Simulation summary

Compound, Case, Theory, Remark, Result
bare Mo(110), "reaction [C5H7O2]* + Mo(NtBu)2(NMe2)2 → NMe2* + [C5H7O2]Mo(NtBu)2(NMe2)* (Mo(NtBu)2(NMe2)2 = bis(tert-butylimido)bis(dimethylamido)molybdenum) at a full inhibitor layer of acetylacetone (enol) (bound by Hacac → C5H7O2* + ½ H2; 3.3 per nm²), 1.54 nm² cell", r2SCAN+rVV10, "not checked against measurements; from a constrained structure, not a true saddle", transition-state energy referenced to the reactants at infinite separation 3.65 eV; transition-state energy relative to the adsorbed state 4.44 eV
adsorbed HCl on a bare monoclinic HfO2 (-111) surface, "coverage 0.76 per nm², reacted: split into Cl (on Hf) and H (on O), 1 Cl-H bond opened", ωB97M-V//r2SCAN+rVV10, not checked against measurements, energy change on reactive adsorption of the gas-phase molecule (negative if exothermic) -2.29 eV
gaseous Ru(NMe2)3⁺, "singlet, cation of: tris(dimethylamido)ruthenium", ωB97X-D3(BJ), -, smallest ruthenium–nitrogen internuclear separation (central atom to ligand) 1.813 Å; maximum centre-to-ligand Ru–N distance 1.826 Å; smallest N–Ru–N bond angle 112 degrees; θ_max(N–Ru–N) 113 degrees
"Ti-site co-substituted α-PbO2-type TiO2 (1 Al + 1 V, 8-f.u. cell)", "most favorable arrangement found, no external stress", HSE06 on r2SCAN+rVV10 geometries, the same calculation in r2SCAN+rVV10 missed its lab check; these methods wrongly put other TiO2 phases below rutile; the α-PbO2-type cell's phonons weren't tested, total-energy difference (this phase minus rutile) -4.1 meV per formula unit